the initial complex of GaHF$_{2}$ with AlH$_{3}$ on the gas-phase ligand-exchange pathway to GaH$_{2}$F + AlH$_{2}$F (spin-zero state) was studied in ωB97M-V//ωB97X-D3(BJ) (remark: not checked against measurements), where its enthalpy at 298 K with respect to the infinitely separated reactants equals -77.6 kJ mol⁻¹.
the reactant-side complex (gas-phase protolysis, Hf(NH$_{2}$)$_{2}$I$_{2}$ + NH$_{3}$ → Hf(NH$_{2}$)$_{3}$I + HI) (spin-zero state) was studied in r2SCAN-D4//ωB97X-D3(BJ) (remark: not checked against measurements), where its enthalpy at 298 K with respect to the infinitely separated reactants equals -80.7 kJ mol⁻¹.
Within ωB97M-V//ωB97X-D3(BJ), an intermediate of the gas-phase ligand exchange Ru(Me-amd)2(CO)2 + AlCl3 → Ru(Me-amd)Cl(CO)2 + Al(Me-amd)Cl2 (singlet, with both the old and the new bonds; Me-amd: N,N'-dimethylacetamidinate) (remark: not checked against measurements) is found to have an enthalpy at 298 K with respect to the infinitely separated reactants of -194.9 kJ mol⁻¹.
Within PBE0-D3(BJ)//ωB97X-D3(BJ), the reactant complex of the gas-phase reaction Al(CH3)3 + HOSiH2OSiH2OH → Al(OSiH2OSiH2OH)(CH3)2 + CH4 (singlet; path: direct proton transfer from the second OH; second reactant: a molecular model of a pair of neighbouring silanols; surface modeled: silica) (remark: not checked against measurements) is found to have an enthalpy at 298 K with respect to the infinitely separated reactants of -78.0 kJ mol⁻¹.
the product complex of the gas-phase silylation W((CH3)3CN)2(N(CH3)2)2 + SiH4 → W((CH3)3CN)2(N(CH3)2)(SiH3) + HN(CH3)2 (spin-zero state) was studied in PW6B95-D3(BJ)//ωB97X-D3(BJ) (remark: not checked against measurements), where its enthalpy at 298 K with respect to the infinitely separated reactants equals 3.5 kJ mol⁻¹.